Simulation summary

MgAgInSi in Cm / OFR2 / enthalpy of formation: 0.07 eV per atom
LuTaN2O in Fmm2 / HSE06 hybrid DFT / enthalpy of formation: -1.91 eV per atom
PbLu<sub>2</sub>Cl<sub>2</sub> in R-3m / r²SCAN+rVV10 / enthalpy of formation: -1.55 eV per atom
ordered AlTeBr<sub>0.5</sub>I<sub>0.5</sub> in Cm / rVV10 / enthalpy of formation: -0.78 eV per atom
AgCu<sub>3</sub>Ge<sub>2</sub>S<sub>4</sub>Te<sub>2</sub> in P1 / DFT-LDA (remark: doubtful: it includes the strain energy of another functional's geometry) / enthalpy of formation: -0.26 eV per atom
Sn<sub>2</sub>HfS<sub>5</sub>Se in P3m1 / DFT (PBEsol) (remark: doubtful: it includes the strain energy of another functional's geometry) / enthalpy of formation: -0.77 eV per atom
PtRu in P-3m1 / r²SCAN+rVV10 / enthalpy of formation: 0.01 eV per atom
ReMoS<sub>3</sub>Te in P3m1 / DFT (PBEsol) (remark: doubtful: it includes the strain energy of another functional's geometry) / enthalpy of formation: -0.53 eV per atom
W2Cr3Mo in Amm2 / RPA@r²SCAN / enthalpy of formation: 0.08 eV per atom
Ga<sub>4</sub>V<sub>2</sub>Ca in I4/mmm / r2SCAN meta-GGA / enthalpy of formation: -0.35 eV per atom
Mo<sub>2</sub>Sc<sub>4</sub>AsTe in Cmmm / DFT (PBEsol) / enthalpy of formation: 0.13 eV per atom
BaAl2Te4 in Cccm / PET-MAD-S 1.6+D3(BJ) (machine-learned potential) / enthalpy of formation: -1.08 eV per atom
AlLa<sub>3</sub>C in Pm-3m / r²SCAN-L / enthalpy of formation: -0.32 eV per atom
Zn<sub>2</sub>Ba<sub>3</sub>Sb<sub>4</sub> in C2/m / PET-OMat-S (machine-learned potential) / enthalpy of formation: -0.74 eV per atom
PdGa2S4 in C2/m / DFT-LDA / enthalpy of formation: -0.60 eV per atom
CsIO<sub>3</sub> (cesium iodate) in R3m / r2SCAN meta-GGA / enthalpy of formation: -1.07 eV per atom; vs observed: CsIO3 (phase not stated): formation enthalpy -526.3 kJ/mol (298 K)